Calculated properties

We ran PBEsol on monoclinic Mn2Ru2PtNi3 in C2/m, No. 12 and found that its mean Ru-site bond distance (CN = 12) is 2.590 angstrom.

We ran PBEsol on monoclinic Ir2Co8NiRu in C2, No. 5 and found that its mean Ru-site bond distance (CN = 12) is 2.533 angstrom.